{"compound": "2H-aluminum nitride", "system": "aluminum-on-nitrogen antisite (Al_{N}), charge -1, spin 1/2, about Cs symmetry, nucleus: Al with 3 N at 1.87 to 1.91 Å and 1 Al at 2.27 Å, 2.27 Å from the atom with the most spin, mean of 2 alike", "method": "HSE06 hybrid DFT", "remark": "the isotropic part lacks core polarization", "²⁷Al Fermi contact coupling A_iso [MHz]": 223, "b(²⁷Al) = (A_∥ − A_iso)/2 [MHz]": 22.3}